MgMnN2 (R-3m, #166), neutral vacancy on the N sublattice, N-rich limit / r2SCAN+rVV10 / defect formation enthalpy ΔHf 2.01 eV
D019 Co3Pt, neutral vacancy on the Co sublattice, Co-rich limit / DFT-r2SCAN / defect formation enthalpy ΔHf 1.77 eV
ilmenite magnesium metastannate, neutral vacancy on the O sublattice, O-rich limit / DFT-HSE06 / defect formation enthalpy ΔHf 4.40 eV
ZnTi4N3 (P6_3/mmc, #194), neutral vacancy on the N sublattice, N-rich limit / DFT-r2SCAN / defect formation enthalpy ΔHf 3.35 eV
La3InTe6 (P2_12_12, #18), neutral vacancy on the In sublattice, In-rich limit / DFT-r2SCAN / defect formation enthalpy ΔHf 2.76 eV
Ag2ZnGeTe4 (I-4, #82), neutral vacancy on the Ag sublattice, Ag-rich limit / r2SCAN+rVV10 / defect formation enthalpy ΔHf 0.22 eV
LiPt2 (Fd-3m, #227), neutral vacancy on the Pt sublattice, Pt-rich limit / DFT-r2SCAN / defect formation enthalpy ΔHf 1.85 eV
Ba4In2O (I4_1/amd, #141), neutral vacancy on the Ba sublattice, Ba-rich limit / r2SCAN+rVV10 / defect formation enthalpy ΔHf 1.19 eV
Fe3Ir2 (C2/m, #12), neutral vacancy on the Fe sublattice, Fe-rich limit / DFT-r2SCAN / defect formation enthalpy ΔHf 1.89 eV
Fe4CoAl5 (P4/mmm), neutral Fe vacancy, Fe-rich / DFT-r2SCAN / defect formation enthalpy ΔHf 1.02 eV
rock-salt cadmium telluride (Fm-3m, #225), neutral vacancy on the Te sublattice, Te-rich limit / r2SCAN+rVV10 / defect formation enthalpy ΔHf 0.92 eV
In2BiP (I-42d, #122), neutral vacancy on the In sublattice, In-rich limit / DFT-r2SCAN / defect formation enthalpy ΔHf 2.74 eV